Computed values

## WMo2S2Se2Te2 (space group P3m1), P3m1 atomic arrangement with 4% mixed pairs
HSE results
remark: doubtful: it includes the strain energy of another functional's geometry
energy relative to the P3m1 order with 0% unlike pairs: -2.066 meV/atom